Simulation summary

r2SCAN+rVV10 gives the band of the rock of CH3 bonded to N (mixed with the rock of CH3 bonded to C; the lower in wavenumber of 2 such; 4 modes per cell) at the reacting site after the step N-H* + Hf(NEtMe)4 → N-Hf(NEtMe)3* + HNEtMe on (10-10) surface of AlN with one NH2 group bonded to each outermost aluminum and one hydrogen atom to each outermost nitrogen (cell covering 0.9 square nanometres) (remark: noisy force constants; the product may have lower forms) a harmonic wavenumber of the band's lowest mode of 1097 cm-1 and a harmonic wavenumber of the band's highest mode of 1131 cm-1.

HSE06 ΔSCF on r2SCAN geometries predicts that Te on Cd's site in zinc-blende CdTe in F-43m (charge 0, atom: Te with 3 Cd at 2.76 Å, 2.8 Å from the defect) (remark: such values missed their lab check, which had only other elements) has a core-level Te 3d binding-energy shift (relative to the perfect crystal) of -0.62 eV.

HSE06 ΔSCF on r2SCAN geometries gives a Zn atom (with a share of the trapped electrons; neighbours O at 1.93, 1.97 and 2.16 Å; nearest metal Ga at 2.37 Å; 4.59 Å from the defect) at an O vacancy holding one H (charge -1; as H on metal; the missing O was bonded to 2 Ga and 1 Zn; nearest metals Zn at 1.8 Å, Ga at 1.8 Å, Ga at 2.4 Å, Ga at 3.0 Å and Ga at 3.2 Å) in amorphous Ga-Zn mixed oxide with a molar Ga-to-Zn ratio of 2:1 (remark: not checked against measurements; a learned potential made the glass; it may ionize in a larger cell; metals trap two of the electrons; without the cell's charged background, about 0.2 eV higher per unit of positive charge) a core-level Zn 2p binding-energy shift (relative to its element's mean in the defect-free film) of -0.68 eV.

r2SCAN+rVV10 predicts that diamond(100)-(2×1), with one H on each dimer atom, after adsorbing 2.0 O per nm² (simulation cell with a 1.01 nm² cross-section parallel to the surface) (remark: a rebuilt layer, which a real surface needn't reach) has a number of broken back bonds in the cell of 1.

r²SCAN predicts that Sb_Zn-doped MgZnO2 (Pmc2_1, 3.12% of Zn sites, 6.6×10^20 cm^-3) (ordered alloy, neutral dopants (periodic supercell), pristine r2SCAN lattice, site symmetry Cs, spin-orbit coupling excluded) (remark: not checked against measurements; another form is close in energy, and other methods may prefer it) has a Fermi level above the conduction band edge (undoped host with as many electrons in jellium) of 0.754 eV.

PBEsol on HSE06 geometries predicts that the B_Si-P_Si associate in HfSiO4 in I4_1/amd, #141 (charge +1, spin 1/2, about Cs symmetry, nucleus: Si with 4 O at 1.62 to 1.63 Å, 3.22 Å from the atom with the most spin) has a net spin on the atom (in its Voronoi cell) of -0.001 electrons.

PBEsol at r2SCAN's lattice predicts that Be on B's site next to C on B's site in BN in F-43m (charge 0, Cs symmetry) has a mean distance from C to 4 N neighbours (for the defect's C) of 1.501 Å and a mean distance from Be to 4 N neighbours (for the defect's Be) of 1.651 Å.

r2SCAN ΔSCF on r2SCAN+rVV10 geometries gives a C atom (bonded to H and 2 C, and to W of the surface) of intact adsorbed HfCp(NMe2)3 on adsorbate-free W(110) (adsorbate coverage of 0.88 per nm²) (remark: not checked against measurements; partly dissociated, with a bond stretched by over 18%) a core-level C 1s binding-energy shift (relative to C bonded to H, 2 C and Hf in gaseous HfCp(NMe2)3, after adding the adsorbate-free surface's work function) of -0.89 eV, an initial-state part of the C 1s shift (relative to C bonded to H, 2 C and Hf in gaseous HfCp(NMe2)3, after adding the adsorbate-free surface's work function) of 1.77 eV and a final-state (screening) part of the C 1s shift (relative to C bonded to H, 2 C and Hf in gaseous HfCp(NMe2)3, after adding the adsorbate-free surface's work function) of -2.66 eV.

r²SCAN gives Mg on Si's site next to Si on C's site in 4H-SiC in P63mc (in its lowest form at each charge) (remark: not checked against measurements) a lowest principal value of the elastic dipole (positive if it expands the crystal) (charge +3, Fermi level at the valence band top) of 7.3 eV, a middle principal value of the elastic dipole (positive if it expands the crystal) (charge +3, Fermi level at the valence band top) of 11.1 eV and a highest principal value of the elastic dipole (positive if it expands the crystal) (charge +3, Fermi level at the valence band top) of 28.8 eV.

ωB97M-V/SMD//B3LYP-D4 gives the aqueous cleavage of the Si-Si bond of SiH-Si at a corner of a ten-atom cage cut from silicon and capped with H, as on a (111) face (a cluster model of silicon) by F⁻ with NH4⁺ (explicit solvation by 3 extra waters, 1 molar etchant in preassociated form, direct channel, not via an adduct) (remark: this method missed its lab check; the change with temperature is unreliable; rough, as its top isn't a saddle; B3LYP-D4 and ωB97M-V disagree, so the saddle may be misplaced) a Gibbs energy barrier at 80 °C (largest rise from the reactants or any minimum reached first) of 120.5 kJ/mol and a log10 of the Eyring rate per bond in s⁻¹ (80 °C, 1 mol/L of preassociated etchant) of -5.0.

RPBE//rev-vdW-DF2 gives the reaction SiH3CH3* → SiH2CH3* + H* on Si-terminated Mo3Si(110) precovered with 5.9 I per nm² (1.35 nm² cell) (remark: not checked against measurements) a reaction energy (each species adsorbed separately) of 0.96 eV.

rev-vdW-DF2 predicts that an ordered monolayer of the silanetriol C18H40O3Si (O-H* + R-Si(OH)3 → O-Si(OH)2R* + H2O, R = octadecyl) on Si(111), with one OH on each top Si atom (packing density 3.13 molecules/nm², 2 per supercell) (remark: the silanes aren't cross-linked) has a number of gauche bonds in the tails of 0 per cell, a mean number of bonds to the surface of 1 per molecule and a mean bond length from the molecule's Si to the surface's O of 1.64 Å.

TASK on r2SCAN+rVV10 geometries predicts that Sn-doped γ-InSe (space group R3m), 2% Sn on the In sublattice, 3.4×10²⁰ cm⁻³ (bulk layered crystal, periodic array of neutral dopants, site beside 3 Se and 1 In (in its layer's upper half, along z), at the undoped r2SCAN+rVV10 lattice, site symmetry m, no spin-orbit coupling) (remark: not checked against measurements; another form is close in energy, and other methods may prefer it) has a band velocity relative to the undoped band's (corrected for the array's band folding, conduction band, at the level that one electron per dopant would reach) of 0.96, a spectral weight kept by the unfolded band (conduction band, at the level that one electron per dopant would reach) of 93 %, a share of the band on Sn (conduction band, at the level that one electron per dopant would reach) of 2.4 % and a share of the band on the replaced atom before doping (conduction band, at the level that one electron per dopant would reach) of 0.8 %.

r²SCAN predicts that P_i in zinc-blende GaP (charge -1, C2 symmetry, local vibrational mode: the 3rd highest of 4 found about its light atoms, in a phonon gap) (remark: its lab check passed, but had no case like this) has a harmonic wavenumber of 301 cm-1 and a harmonic wavenumber (64-site cell, one k-point) of 296 cm-1.

r²SCAN predicts that an O atom (bonded to 1 In, 1 Ga and 1 Zn; 2.74 Å from the defect) at an O vacancy holding two H (charge 0; as two H on metals; the missing O was bonded to 1 Ga and 2 Zn; nearest metals Ga at 1.9 Å, Zn at 1.9 Å, Zn at 2.1 Å, Zn at 3.1 Å and Ga at 3.3 Å) in a-In–Ga–Zn–O with cation ratio In:Ga:Zn = 1:1:2 (remark: such values missed their lab check; a learned potential made the glass) has a quadrupole coupling C_Q of ¹⁷O of 5.68 MHz and a field-gradient asymmetry η of 0.82.

HISS gives B_Si–H complex near the interface of HfO2/SiO2 on Si0.75Ge0.25(001) strained to Si (0.0 Å below interface 1 on the Si0.75Ge0.25 side, top SiO2/Si0.75Ge0.25(001) interface) (remark: one site in one model; shallow levels aren't counted) a stable charge across the gap of Si0.75Ge0.25 of 0.00 e.